Calculated properties

Compound & System & Functional & Remark & Result \\
\hline
clean monoclinic HfO$_{2}$(001) slab & O atom (bonded to H and O; donating an H bond to O) of intact adsorbed H2O2, surface coverage 0.95 nm⁻² & r2SCAN ΔSCF on r2SCAN+rVV10 geometries & its lab check passed, but had no case like this; the surface is metastable, as it has a lower form; at best metastable, as a reacted form is lower; a bond of the surface opens & initial-state contribution to the O 1s core-level shift relative to the substrate peak 2.08 eV \\
hydroxylated wurtzite ZnO(10$\bar{1}$0) slab with surface densities of 3.0 terminal OH, 3.0 bridging OH and 3.0 H$_{2}$O per nm² & surface O atom (bonded to Mo of the adsorbate; accepting an H bond from O; 2.0 Å above the adsorbate-free surface's top heavy atom) beside reacted MoF6 (turned into F6MoO (with O from the slab, on Zn)), surface coverage 0.75 nm⁻² & r2SCAN ΔSCF on r2SCAN+rVV10 geometries & its lab check passed, but had no case like this; other products may be lower & initial-state contribution to the O 1s core-level shift relative to the substrate peak 0.91 eV \\
($\bar{1}$11)-oriented monoclinic ZrO$_{2}$ after surface hydroxylation (4.5 × 10¹⁴ OH/cm² in bridging sites) & surface O atom (bonded to H, and to C of the adsorbate; 1.3 Å above the adsorbate-free surface's top heavy atom) beside reacted CF2 (split into CHFO (with OH from the slab, on Zr) and F (on Zr)), surface coverage 0.75 nm⁻² & r2SCAN ΔSCF on r2SCAN+rVV10 geometries & its lab check passed, but had no case like this; other products may be lower & initial-state contribution to the O 1s core-level shift relative to the substrate peak 4.19 eV \\
clean Cu$_{2}$O(111) slab & O atom (bonded to C; accepting an H bond from O) of intact adsorbed hexafluoroacetylacetone (enol), surface coverage 0.81 nm⁻² & r2SCAN ΔSCF on r2SCAN+rVV10 geometries & not checked against measurements; another termination may be more stable; the surface is metastable, as it has a lower form; includes a rearrangement of the slab; at best metastable, as a reacted form is lower & initial-state part of the O 1s shift (relative to O bonded to C in gaseous Hhfac) -0.77 eV \\
α-cristobalite SiO2(101) with 4.9 single silanols per nm² & O atom (in C7H9O3Ru; bonded to 2 O) of the adsorbed product of the step O-Ru(EtCp)* + O3 → O-Ru(EtCpO3)* (earlier: Ru(EtCp)(dmpd) binds at O-H and loses dmpd as Hdmpd; dmpd = 2,4-dimethylpentadienyl), coverage 0.61 per nm² & r2SCAN ΔSCF on r2SCAN+rVV10 geometries & its lab check passed, but had no case like this; the product may have lower forms & initial-state contribution to the O 1s core-level shift relative to the substrate peak 2.85 eV \\
SiO2 on Si0.75Ge0.25(110) strained to Si & O atom (bonded to 2 Si at 1.62 to 1.66 Å with an angle of 142°; 3.3 Å from the defect's centre; 0.9 Å into the amorphous SiO2 from the interface) at a Si dangling bond (backed by three Si, a centre of the Pb family) (charge 0; spin moment 1 μB; 0.8 Å into the Si0.75Ge0.25 from the interface) in a stack & PBEsol ΔSCF on HSE06 geometries & atoms' shifts narrowly missed their lab check; one small model of the interface & contribution of initial-state effects to the oxygen 1s XPS shift compared with the same atom without the defect 0.00 eV; O 1s ΔBE, final-state part (with defect minus without, same atom) -0.02 eV \\
bare InP(110) & O atom (bonded to H and O, and to In of the surface) of intact adsorbed H2O2, coverage 0.68 per nm² & r2SCAN ΔSCF on r2SCAN+rVV10 geometries & not checked against measurements; at best metastable, as a reacted form is lower & initial-state O 1s core-level shift vs. O bonded to H and O in gas-phase H$_{2}$O$_{2}$ 1.15 eV \\
SiO$_{2}$ film on a relaxed Si$_{0.25}$Ge$_{0.75}$(001) substrate & O atom (bonded to 2 Si at 1.64 to 1.65 Å with an angle of 157°; 3.5 Å from the defect's centre; 1.8 Å into the amorphous SiO2 from the interface) at a Ge dangling bond (backed by two Ge and one Si) (charge 0; spin moment 1 μB; 0.5 Å into the Si0.25Ge0.75 from the interface) in a stack & PBEsol ΔSCF on HSE06 geometries & atoms' shifts narrowly missed their lab check; one small model of the interface; the alloy is an ordered stand-in & initial-state O 1s CLS vs. the mean line of the defect-free a-SiO$_{2}$ interior 0.20 eV; O 1s CLS, screening part (ref. mean line inside defect-free a-SiO$_{2}$) -0.72 eV \\